Calculated properties

| Crystal | Symmetry | System | Functional | Remark | Result |
|---|---|---|---|---|---|
| wurtz-kesterite Ag$_2$ZnSiS$_4$ | - | Cu incorporated on the Zn sublattice (CuZn), 1/4 substitution | r2SCAN+D3(BJ) | - | net spin moment of the cell 1 μB; largest spin moment on one atom 0.293 μB |
| ordered Si$_{0.5}$Ge$_{0.5}$ | P-4m2, No. 115 | neutral Ge-site vacancy (VGe) (next to 2 Ge and 2 Si), 64-atom simulation cell | r2SCAN+rVV10 | doubtful: the moment doesn't fit the electron count, so bands are partly filled on this k-mesh | net spin moment of the cell 0.750 μB; largest spin moment on one atom 0.121 μB |
| PdSe$_6$Cl$_2$ | P2$_1$/c, No. 14 | Sb incorporated on the Se sublattice (SbSe) (site 1 of 3), 1/24 substitution | DFT (LDA) | - | net spin moment of the cell 1 μB; largest spin moment on one atom 0.562 μB |
| Li$_2$MnF$_5$ | C2/c, No. 15 | neutral Li-site vacancy (VLi), 32-atom simulation cell | DFT-r2SCAN | - | net spin moment of the cell 1 μB; largest spin moment on one atom 3.393 μB |
| ZnTiN$_2$ | I-42d, No. 122 | neutral Zn on the Ti site (ZnTi), 40-atom simulation cell | DFT-PBEsol | - | net spin moment of the cell 1.997 μB; largest spin moment on one atom 0.189 μB |
| NaSrBO$_3$ | P2$_1$/c, No. 14 | neutral Sr-site vacancy (VSr), 48-atom simulation cell | WC | - | net spin moment of the cell 1.998 μB; largest spin moment on one atom 0.193 μB |
| GeS$_2$ | Fdd2, No. 43 | Mn incorporated on the Ge sublattice (MnGe) (site 1 of 2), 1/12 substitution | DFT-HSE06 | - | net spin moment of the cell 3 μB; largest spin moment on one atom 3.388 μB |
| Ti3Pt2NiSi3 | Imm2 | neutral Ti-on-Pt antisite, 36-atom cell | DFT-PBEsol | - | net spin moment of the cell 3.997 μB; largest spin moment on one atom 1.135 μB |
| Hf$_3$GeO$_8$ | I-42m, No. 121 | In incorporated on the Hf sublattice (InHf) (8-fold site), 1/12 substitution | DFT-r2SCAN | - | net spin moment of the cell 0.941 μB; largest spin moment on one atom 0.075 μB |
| MgAuF$_5$ | P-1, No. 2 | In incorporated on the Mg sublattice (InMg), 1/4 substitution | DFT-r2SCAN | - | net spin moment of the cell 1 μB; largest spin moment on one atom 0.588 μB |
| NaBe4As3 | P4/mmm | neutral H interstitial, 64-atom cell | DFT-r2SCAN | - | net spin moment of the cell 1 μB |
| Zr$_2$Ir$_2$CoNiAl$_2$ | P-4m2, No. 115 | Ag incorporated on the Ni sublattice (AgNi), 1/4 substitution | optB88-vdW | doubtful | net spin moment of the cell 4.563 μB |
| La3Y2LuO9 | P3m1 | neutral Y vacancy (site 1 of 2), 30-atom cell | DFT-PBEsol | doubtful: the moment doesn't fit the electron count, so bands are partly filled on this k-mesh | net spin moment of the cell 1.262 μB; largest spin moment on one atom 0.421 μB |
| Cs2TlTiCl6 | R-3 | neutral Cs vacancy, 30-atom cell | DFT-PBEsol | - | net spin moment of the cell 2 μB; largest spin moment on one atom 0.660 μB |
| Ti$_3$Ni$_4$Si$_4$ | C2/m, No. 12 | Mn incorporated on the Ti sublattice (MnTi) (6-fold site), 1/9 substitution | r2SCAN+rVV10 | doubtful: the moment doesn't fit the electron count, so bands are partly filled on this k-mesh | net spin moment of the cell 3.344 μB; largest spin moment on one atom 3.679 μB |
| Cd$_2$HgSeTe$_2$ | P3m1, No. 156 | neutral Hg-site vacancy (VHg) (site 1 of 2), 36-atom simulation cell | vdW-DF-cx | doubtful | net spin moment of the cell 0.235 μB; largest spin moment on one atom 0.032 μB |